First-principles data

* trigonal NiAsO3 in #162: r2SCAN+U ρ 4.80 g/cm^3, formation energy with respect to competing phases 89 meV atom⁻¹